r2SCAN shifted to the HSE06 gap run on monoclinic CN2Pm2S2 (C2/m) finished: refractive index at long wavelengths = 2.29, electronic permittivity = 5.25, refractive index at 589 nm = 2.39, birefringence at long wavelengths = 0.354, birefringence at 589 nm = 0.398, Abbe number = 19
r2SCAN run on LiRh2Si (Fm-3m) finished: wavelength (dip in reflectance) = 470 nm, reflectance (dip in reflectance) = 47 %